DFT results

Crystal  Space group  System  Functional  Result
cubic Li4Mg3Bi  Im-3m, cubic  -  r²SCAN  elastic Debye temperature 308.7 K
rhombohedral ordered Ge0.1Si0.9  R3m, rhombohedral  Si-site P (site 9 of 9), with 3.7% phosphorus  GGA-PBEsol  lattice constant a 3.857 Å; lattice constant c 46.89 Å; mean distance from the doped site to its 4 nearest neighbours 2.366 Å; change in volume per atom -0.710 %